{"compound": "NbV₂Se₂S₄", "space_group": "P3m1, trigonal", "method": "DFT-HSE06", "calculated energy band gap [eV]": 0.00}
{"compound": "C₆H₆N₂O", "space_group": "P2₁/c, monoclinic", "method": "DFT-HSE06", "calculated energy band gap [eV]": 4.62}
{"compound": "SmPdHg", "space_group": "P6̄2m, hexagonal", "method": "DFT-r2SCAN", "remark": "4f levels left out", "calculated energy band gap [eV]": 0.00}
{"compound": "Nd12Re5C15", "space_group": "P-62m", "method": "DFT-r2SCAN", "remark": "4f levels left out", "calculated energy band gap [eV]": 0.00}
{"compound": "C₁₇H₈AgF₃N₂O₃S", "space_group": "P1̄, triclinic", "method": "r2SCAN+rVV10", "calculated energy band gap [eV]": 2.58}
{"compound": "CsFe₂AuBr₈", "space_group": "C2/m, monoclinic", "method": "DFT-HSE06", "calculated energy band gap [eV]": 2.15}
{"compound": "K₂HfI₂Br₄", "space_group": "I4/mmm, tetragonal", "method": "r2SCAN+rVV10", "calculated energy band gap [eV]": 2.99}
{"compound": "Na₂Pa₂Te₅", "space_group": "Cmce, orthorhombic", "method": "r2SCAN+rVV10", "calculated energy band gap [eV]": 0.08}
{"compound": "Pb₄(CO₃)Cl₆·H₂O", "space_group": "P2₁/m, monoclinic", "method": "DFT-HSE06", "calculated energy band gap [eV]": 4.55}
{"compound": "C₂₀H₂₀N₂O₈Zn", "space_group": "P1̄, triclinic", "method": "r2SCAN+rVV10", "calculated energy band gap [eV]": 1.80}
{"compound": "Tl₂CdSnS₄", "space_group": "I4̄2m, tetragonal", "method": "DFT-HSE06", "calculated energy band gap [eV]": 1.44}
{"compound": "BaZn₃In₂O₇", "space_group": "P6₃mc, hexagonal", "method": "DFT-HSE06", "calculated energy band gap [eV]": 2.67}